Task: estimate the LDA result for Fe5GaGe2 in #139.
Answer: bulk modulus B0 249 GPa